[TM] InB3Sb2As2 in Amm2, under biaxial strain of -4.5% in the (001) plane (remark: doubtful: it relaxed to a cell whose proportions differ from the given one's by over 8%): calculated energy gap = 0.00 eV
[MACE-MPA-0 (machine-learned potential)] TaVGa in Imma, -1% biaxial strain in the (100) plane: strain energy E_s = 3.190 meV atom⁻¹, mean in-plane normal stress in the tension-positive convention = -3.420 GPa
[hybrid DFT (HSE06)] CsKTl2Pb2 in P4mm: bulk modulus K = 13 GPa
[vdW-DF-cx] zinc-blende InP: calculated energy gap = 0.53 eV [experiment: band gap 1.3 eV (300 K)]